{"compound": "wollastonite (CaSiO3)", "space_group": "P-1, triclinic", "method": "HSE06", "formation energy [eV per atom]": -3.14, "lab value": "formation enthalpy -378.6 kcal/mol (β (wollastonite), 298 K)"}
{"compound": "cubic KCu4Se4", "space_group": "Fm-3, cubic", "method": "r2SCAN+rVV10", "formation energy [eV per atom]": -0.38}